Relaxed structures from a DFT study of a Si vacancy near the interface of SiO2 on 4H-SiC(1-100)

They can include metastable forms and reference structures, such as a clean host or a free molecule. Learned potentials proposed many of the starting structures, and made any amorphous part.

A periodic cell (C160H8O138Si223, charge -3, net moment 1 μB), relaxed in HSE06:
529
Lattice="12.3112 10.0772 0 -12.3112 10.0772 0 -0.1149 0.7693 25.09" pbc="T T T"
Si -4.683 5.168 0.2
Si 4.533 5.279 0.19
C -4.541 7.074 0.207
C 7.771 7.072 0.211
C -7.698 7.194 0.166
C 1.495 7.186 0.249
C 4.614 7.194 0.166
H -9.269 10.03 0.189
H 3.042 10.029 0.186
Si -4.681 15.243 0.202
Si 4.531 15.358 0.188
Si 1.483 5.295 0.33
Si 1.483 15.371 0.334
C 1.496 17.261 0.255
Si -1.562 5.146 0.367
C -1.564 7.038 0.377
Si -1.557 15.223 0.371
C -1.563 17.115 0.381
Si 3.032 2.786 1.137
C -3.158 4.542 1.139
Si -9.248 7.764 1.148
Si -6.14 7.773 1.069
Si 3.062 7.762 1.147
Si 6.172 7.769 1.072
Si 3.031 12.862 1.135
C -3.152 14.619 1.137
C -6.231 14.655 1.06
C 6.078 14.655 1.059
Si -0.012 2.649 1.174
Si -3.122 2.696 1.243
C -0.011 4.535 1.178
C 3.038 4.68 1.192
Si -3.092 7.758 1.213
Si -0.027 7.761 1.198
Si 9.22 7.756 1.216
C -9.262 9.631 1.212
C -0.073 9.639 1.209
C 3.049 9.631 1.209
C -6.138 9.655 1.177
C -3.115 9.653 1.198
C 6.174 9.654 1.175
C 9.198 9.652 1.198
Si -0.014 12.726 1.177
Si -6.21 12.769 1.156
Si -3.123 12.774 1.244
Si 6.101 12.768 1.153
C -0.006 14.613 1.189
C 3.039 14.756 1.194
Si -0.026 17.837 1.202
C -0.071 19.715 1.211
C 1.533 2.087 2.038
Si -7.714 10.283 2.042
Si 4.597 10.279 2.038
C -7.756 12.18 2.012
C 1.534 12.165 2.037
C 4.554 12.179 2.01
C -1.565 2.081 2.081
Si -10.806 10.273 2.06
Si -4.642 10.269 2.11
Si -1.585 10.264 2.115
Si 1.505 10.271 2.057
Si 7.67 10.267 2.108
Si 10.728 10.264 2.115
C -4.673 12.164 2.078
C -1.565 12.159 2.084
C 7.637 12.163 2.076
Si -6.198 5.218 2.885
Si -3.13 5.213 2.928
Si 6.114 5.216 2.89
C -6.159 7.117 2.86
C -0.026 7.102 2.947
C 3.057 7.139 2.925
C 6.154 7.117 2.861
Si -3.127 15.289 2.927
C 3.058 17.216 2.927
Si -0.03 5.201 2.954
Si 3.048 5.25 2.963
C -3.103 7.109 2.955
Si -0.026 15.278 2.966
Si 3.048 15.329 2.961
C -3.098 17.186 2.957
C -0.021 17.179 2.954
Si -1.567 2.705 3.846
Si 1.517 2.709 3.827
C -4.667 4.594 3.804
C -1.586 4.592 3.817
C 1.504 4.598 3.83
C 4.589 4.602 3.808
Si -4.645 7.738 3.823
Si -1.563 7.733 3.848
Si 1.514 7.746 3.835
Si 4.607 7.748 3.8
Si 7.668 7.734 3.827
Si -7.704 7.755 3.795
C -10.808 9.636 3.83
C -7.712 9.641 3.813
C 1.502 9.636 3.826
C 4.598 9.64 3.81
Si -7.738 12.79 3.814
Si -4.66 12.787 3.844
Si -1.57 12.782 3.85
Si 1.516 12.784 3.825
Si 4.573 12.787 3.806
Si 7.654 12.783 3.839
C -4.657 14.673 3.797
C -1.581 14.669 3.825
C 1.516 14.674 3.845
C 4.588 14.678 3.808
Si 1.517 17.826 3.838
C -4.641 9.625 3.856
C -1.575 9.622 3.862
C 7.672 9.624 3.854
C 10.739 9.621 3.863
Si -1.561 17.809 3.853
Si -0.028 0.187 4.735
C -0.028 2.083 4.71
Si -9.26 10.266 4.714
Si -6.186 10.27 4.724
Si -3.108 10.263 4.748
Si -0.029 10.261 4.732
Si 3.05 10.259 4.708
Si 6.126 10.262 4.719
Si 9.205 10.258 4.747
C -9.266 12.158 4.701
C -6.196 12.159 4.694
C -3.111 12.159 4.724
C -0.027 12.159 4.71
C 3.046 12.158 4.698
C 6.114 12.158 4.689
C 9.201 12.157 4.718
Si -4.653 5.227 5.592
Si -1.577 5.226 5.603
Si 1.501 5.223 5.613
Si 4.589 5.218 5.606
C -7.713 7.124 5.573
C -4.646 7.117 5.59
C -1.571 7.117 5.61
C 1.505 7.122 5.603
C 4.599 7.123 5.574
C 7.672 7.119 5.589
Si -4.652 15.3 5.593
Si -1.58 15.302 5.613
Si 1.506 15.304 5.623
Si 4.588 15.306 5.589
C -1.564 17.193 5.616
C 1.513 17.197 5.61
C -6.167 14.676 6.448
Si -0.032 2.71 6.491
C -3.113 4.595 6.479
C -0.054 4.598 6.488
C 3.024 4.601 6.461
Si -3.108 7.747 6.497
Si -0.033 7.739 6.508
Si 3.055 7.733 6.492
Si 6.135 7.735 6.487
Si -6.178 7.75 6.479
C -9.265 9.627 6.481
C -6.179 9.63 6.483
C -3.103 9.635 6.508
C -0.033 9.63 6.496
C 3.045 9.63 6.473
C 6.132 9.631 6.478
C 9.213 9.631 6.507
Si -9.261 12.793 6.486
Si -6.196 12.795 6.477
Si -3.113 12.788 6.509
Si -0.038 12.784 6.488
Si 3.041 12.782 6.473
Si 6.123 12.78 6.462
Si 9.208 12.783 6.498
C -3.108 14.675 6.492
C -0.04 14.673 6.494
C 3.053 14.674 6.491
C 6.118 14.669 6.461
Si -3.107 17.817 6.504
Si -0.03 17.822 6.51
Si 3.059 17.823 6.489
C -0.03 19.708 6.499
C -7.723 12.14 7.326
C 1.496 12.155 7.35
C 4.587 12.156 7.316
C 7.661 12.155 7.348
C -1.564 2.089 7.392
C 1.494 2.08 7.353
Si -10.802 10.27 7.382
Si -7.722 10.273 7.362
Si -4.647 10.277 7.385
Si -1.563 10.268 7.4
Si 1.506 10.257 7.378
Si 4.588 10.256 7.355
Si 7.668 10.258 7.379
Si 10.75 10.268 7.401
C -4.654 12.165 7.363
C -1.561 12.166 7.39
C -6.172 7.118 8.24
C 6.151 7.114 8.236
Si 6.118 15.304 8.232
Si -3.107 5.229 8.265
Si -0.049 5.221 8.286
Si 3.078 5.206 8.294
C -3.111 7.124 8.264
C -0.049 7.117 8.279
C 3.05 7.116 8.256
Si -6.232 15.285 8.27
Si -3.127 15.303 8.293
Si -0.052 15.303 8.281
Si 3.054 15.302 8.282
C -3.1 17.199 8.27
C -0.034 17.196 8.285
C 3.064 17.196 8.268
C 4.586 4.577 9.002
Si 1.495 2.712 9.133
C -4.664 4.592 9.087
C 1.471 4.589 9.131
Si -7.689 7.749 9.143
Si 4.62 7.697 9.133
C -7.712 9.627 9.123
C -4.642 9.644 9.148
C 1.496 9.624 9.147
C 4.594 9.614 9.104
C 7.68 9.628 9.143
Si 1.485 12.771 9.122
Si 4.591 12.774 9.074
Si 7.659 12.779 9.12
Si -7.721 12.86 9.097
C -4.666 14.685 9.137
C 1.491 14.663 9.14
Si -1.558 2.716 9.188
C -1.598 4.606 9.205
Si -1.585 7.746 9.181
Si 1.513 7.726 9.153
Si 7.667 7.732 9.166
Si -4.645 7.761 9.151
C -10.809 9.631 9.152
C -1.56 9.636 9.17
C 10.757 9.638 9.172
Si -4.672 12.811 9.15
Si -1.567 12.792 9.185
C -1.576 14.682 9.198
C 4.606 14.667 9.157
Si -1.582 17.825 9.184
Si 1.515 17.827 9.153
C -9.263 12.132 9.906
C 3.05 12.116 9.897
C 6.105 12.136 9.947
Si 3.06 10.208 10.002
Si 6.123 10.241 9.996
Si -9.248 10.257 10.009
Si -6.191 10.316 10.011
Si -3.101 10.281 10.043
Si 9.214 10.27 10.044
C -6.209 12.194 10
C -3.116 12.155 10.004
C 9.191 12.155 10.011
C -0.02 2.1 10.1
Si -0.025 10.265 10.079
C -0.015 12.172 10.095
Si -0.02 20.355 10.082
Si -4.678 5.235 10.833
Si 1.488 5.202 10.928
C -7.646 7.111 10.919
C -4.641 7.133 10.926
C 1.495 7.115 10.916
C 7.7 7.136 10.942
C 4.67 7.304 10.918
Si -4.706 15.292 10.938
Si 1.489 15.311 10.909
C 1.524 17.201 10.925
Si -1.612 5.253 11.023
C -1.615 7.148 10.979
Si -1.577 15.328 11.004
Si 4.646 15.296 10.968
C -1.589 17.226 10.982
Si 3.033 12.765 11.592
Si -9.283 12.851 11.597
Si 6.063 12.739 11.696
C 3.038 14.656 11.726
C 2.881 4.537 11.776
C -3.218 4.562 11.767
Si 3.098 7.644 11.763
Si -0.033 7.748 11.792
Si 6.185 7.745 11.848
Si -6.143 7.819 11.818
C -9.232 9.57 11.782
C 3.061 9.557 11.78
C -6.177 9.682 11.759
C -3.094 9.687 11.829
C 6.147 9.665 11.766
C 9.229 9.694 11.833
Si -3.109 12.769 11.774
Si 9.205 12.761 11.783
Si -6.252 12.899 11.774
C -3.116 14.646 11.782
C 6.194 14.617 11.838
Si -0.029 17.838 11.796
Si 3.115 17.785 11.764
Si -0.002 2.763 11.925
C -0.104 4.655 11.929
Si -3.141 7.819 11.857
C -0.027 9.62 11.872
Si -0.016 12.825 11.912
C -0.023 14.722 11.913
Si -3.135 17.889 11.862
C -0.017 19.696 11.872
C -5.931 14.649 12.068
Si -7.721 10.321 12.638
Si 4.586 10.253 12.628
C 1.612 12.123 12.635
C -7.809 12.188 12.584
C 4.511 12.156 12.571
C 7.598 12.194 12.623
C 1.601 2.02 12.653
C -1.582 2.086 12.698
Si -10.737 10.225 12.675
Si 1.566 10.213 12.665
Si -4.666 10.342 12.665
Si 7.65 10.325 12.662
C -4.689 12.181 12.656
C -1.573 12.157 12.694
Si -1.554 10.292 12.774
Si 10.769 10.296 12.773
O -3.636 4.937 13.127
O 3.252 6.928 13.225
O -3.388 14.952 13.19
O 3.287 16.995 13.212
O -0.099 7.109 13.298
O -0.074 17.171 13.298
Si 2.986 5.305 13.365
O -5.931 7.49 13.445
Si 2.988 15.407 13.424
O 6.396 7.517 13.493
O -3.345 7.554 13.49
Si 7.138 14.514 13.492
O -3.324 17.644 13.501
Si 0.1 5.511 13.605
Si -4.957 14.471 13.571
Si 0.086 15.577 13.595
H -1.645 2.477 13.722
H -1.66 12.553 13.713
O 2.092 2.478 13.943
O 2.119 12.597 13.919
O -4.817 12.847 13.945
O 7.302 12.907 13.862
H -7.687 9.829 14.033
H 4.615 9.827 14.042
Si 3.758 12.849 14.093
Si -8.583 12.88 14.089
O 1.565 5.291 14.209
O -10.577 9.66 14.196
O -4.702 9.709 14.178
O 1.712 9.724 14.208
O 7.639 9.732 14.187
O 1.569 15.326 14.178
O 3.974 4.41 14.335
Si -4.659 8.091 14.307
Si 7.677 8.101 14.329
O 3.993 14.473 14.306
O -1.493 9.837 14.361
O 10.847 9.837 14.357
O -5.703 5.104 14.833
O -0.915 5.12 14.821
O -0.893 15.163 14.813
O -5.406 15.159 14.962
O -8.16 12.164 15.466
O 4.189 12.167 15.47
Si 1.76 8.995 15.638
Si 1.781 19.065 15.645
O 2.784 7.74 15.742
O 2.809 17.802 15.753
O -4.659 7.813 15.909
O 7.701 7.838 15.934
Si -1.129 9.412 15.877
Si -1.09 19.512 15.877
O 0.235 8.534 15.962
O 0.256 18.604 15.972
Si -0.936 4.706 16.37
O 5.091 6.396 16.377
Si -0.998 14.746 16.359
Si -6.157 15.237 16.37
Si 6.114 15.224 16.36
O -1.257 3.12 16.469
O -7.211 6.407 16.482
O -1.295 13.158 16.451
O -2.355 8.669 16.6
O -2.318 18.805 16.623
O -10.001 10.087 16.728
O 2.291 10.095 16.726
Si -8.304 7.525 16.831
Si 4.01 7.506 16.781
O -0.818 10.681 16.818
O 11.568 10.72 16.777
Si -8.089 12.923 16.877
Si 4.188 12.914 16.899
O -6.787 13.847 16.909
O 5.471 13.868 16.965
O -2.251 15.486 17.046
O 3.004 3.877 17.145
O -2.143 5.457 17.131
O -7.662 9.019 17.088
O 4.639 9.013 17.052
O 2.937 13.922 17.101
O 0.482 4.944 17.157
O -4.852 5.222 17.205
Si -3.811 8.346 17.213
Si 8.548 8.368 17.236
O 0.409 14.991 17.175
Si -0.572 2.051 17.462
Si -0.624 12.102 17.469
O -4.995 15.433 17.452
O 0.971 2.442 17.727
Si 3.606 10.135 17.675
Si -8.692 10.161 17.686
O 0.925 12.488 17.72
Si 1.569 3.944 17.845
Si 1.515 13.992 17.84
O -8.094 11.65 17.9
O 4.186 11.636 17.903
Si -3.505 5.525 17.989
O -4.525 9.631 17.964
O 7.797 9.641 17.976
Si -3.53 15.629 18.029
O 3.315 7.083 18.195
O 3.277 17.19 18.226
O -3.664 7.13 18.316
O -3.555 17.246 18.345
O -1.244 2.133 18.927
O -1.277 12.229 18.937
O -3.446 4.371 19.149
O -9.097 9.618 19.167
O 3.215 9.582 19.152
O -3.394 14.454 19.168
O 1.821 4.347 19.392
O 1.807 14.395 19.379
Si -8.965 8.046 19.546
Si 3.357 8.007 19.521
Si -4.292 10.208 19.493
Si 8.016 10.21 19.507
O -2.723 9.797 19.64
O 9.588 9.816 19.657
O -4.419 11.87 19.779
O 7.878 11.872 19.791
O -7.496 7.795 20.161
O 4.818 7.775 20.16
Si -3.751 13.337 20.315
Si 8.551 13.337 20.312
O 2.091 7.619 20.426
O -0.604 8.18 20.356
O -0.607 18.266 20.367
Si -1.024 2.177 20.526
O -5.297 9.325 20.473
O 7.008 9.324 20.477
Si -1.035 12.253 20.534
O 2.089 17.734 20.459
Si -1.634 9.387 20.754
Si -1.635 19.473 20.767
Si 1.212 4.355 20.88
Si 1.207 14.429 20.875
O 0.194 3.108 21.022
O 0.183 13.187 21.026
O 0.416 15.842 21.049
O -2.406 2.808 21.077
O 0.406 5.759 21.066
Si 0.633 7.364 21.061
Si -6.203 8.085 21.076
Si 6.107 8.076 21.076
O -0.776 10.737 21.05
O 11.534 10.743 21.066
O -2.413 12.871 21.105
Si 0.629 17.45 21.072
O -5.386 6.689 21.256
O 6.935 6.689 21.258
O -4.53 14.268 21.436
O 7.782 14.27 21.438
O 2.433 4.154 21.961
O -2.618 8.976 21.959
O 9.689 8.976 21.966
O 2.428 14.234 21.956
Si -4.515 5.657 22.17
Si -4.511 15.731 22.172
O -3.076 6.436 22.351
O -3.072 16.509 22.359
O -6.823 8.364 22.536
O 5.486 8.357 22.535
O 0.655 7.918 22.565
O 0.644 17.983 22.583
Si -2.93 7.893 23.081
O -9.371 8.985 23.142
O 2.943 8.991 23.141
Si -2.931 17.968 23.087
Si 2.742 4.517 23.509
Si 2.738 14.595 23.506
Si -7.833 8.94 23.634
Si 4.481 8.937 23.634
O -4.994 5.476 23.72
Si 1.414 8.801 23.663
O -11.548 10.303 23.705
O 0.763 10.307 23.703
O -4.991 15.551 23.721
Si 1.412 18.875 23.669
O 4.092 5.425 23.766
O -7.337 10.501 23.758
O 4.979 10.499 23.755
O 4.088 15.504 23.765
O 1.459 5.43 23.918
O -4.302 8.237 23.922
O 8.008 8.236 23.926
O -1.818 10.947 23.916
O 10.495 10.946 23.917
O -4.66 10.979 23.884
O 7.653 10.979 23.883
O 1.455 15.505 23.922
H -1.635 5.507 24.043
H -1.612 15.584 24.048
O -1.657 8.111 24.061
O -1.658 18.19 24.066
Si -0.329 1.037 24.59
O 2.858 3.27 24.577
Si -0.33 11.116 24.59
Si -6.134 11.198 24.581
Si 6.18 11.196 24.579
Si -3.239 11.286 24.629
Si 9.074 11.284 24.629
O 2.858 13.347 24.574
O -0.093 2.653 24.783
O -0.094 12.732 24.785
O -6.346 12.805 24.764
O 5.965 12.803 24.762
O -3.226 12.905 24.832
O 9.084 12.905 24.831
